compound & space group & method & highest polar LO phonon frequency [cm⁻¹] \\
\hline
Ba3Cu3Sc4O12 & I4/mcm & r2SCAN and HSE06 & 703 \\